DFT results

amorphous HfO2 with 6.7 OH per nm², surface O atom (bonded to 3 Hf, and to B of the adsorbate; 3.6 Å below the adsorbate-free surface's top heavy atom) beside intact adsorbed BH3, coverage 0.84 per nm² by PBEsol ΔSCF on r2SCAN+rVV10 geometries (remark: its lab check passed, but had no case like this; one small patch, and a learned potential made the glass) => O 1s BE (vs. E_vac of the adsorbate-free surface, one-point calibration to experiment) 535.92 eV, O 1s CLS relative to the substrate component 1.40 eV